SiGeN2O (#1), (001) in-plane biaxial strain of -0.75% / r²SCAN / volume 12 Å³ per atom
Sr2PtSe (#123) / HSE06 / calculated smallest direct gap 1.775 eV